* Zr₃AgZn₂ [No. 123]: DFT-PBEsol B0 118 GPa
* InAlS₃ [No. 36]: DFT (LDA) B0 42 GPa
* SrCaAuP [No. 216]: DFT (LDA) B0 62 GPa
* V₅RhZn₂ [No. 115]: MACE-MPA-0 (machine-learned potential) B0 145 GPa
* Sr₆Bi₃I₂Br [No. 12]: DFT-PBEsol B0 23 GPa
* Si₃GeSn₂ [No. 156]: DFT-HSE06 B0 69 GPa
* Mg₂TaAlB₈ [No. 191]: DFT-PBEsol B0 191 GPa
* HfPtZn₂ [No. 216]: DFT-HSE06 B0 148 GPa
* TiCo₃Ga₄ [No. 123]: DFT-HSE06 B0 174 GPa
* Zn₅Se₃Te₂ [No. 160]: Stillinger-Weber (force field) B0 78 GPa
* CaInO₂Br [No. 12]: MACE-MPA-0 (machine-learned potential) B0 49 GPa
* La₃EuPo₄ [No. 221]: DFT-r2SCAN B0 47 GPa
* RhNi₃Zn₄ [No. 123]: DFT-PBEsol B0 180 GPa
* IrNiSi₂ [No. 26]: DFT-PBEsol B0 204 GPa
* Fe₃CoNi₂ [No. 123]: MACE-MPA-0 (machine-learned potential) B0 160 GPa
* Al₅As₄Sb [No. 119]: PET-OMAD-S (machine-learned potential) B0 62 GPa